- Ca6CoPdTi2O12 in R32: LDA (remark: doubtful: a missing or small moment may come from starting with too little spin, or none) net magnetization 0.15 μB/atom
- Ag1 F6 Mn3 O2 in No. 14: PBE+U net magnetization 1.00 μB/atom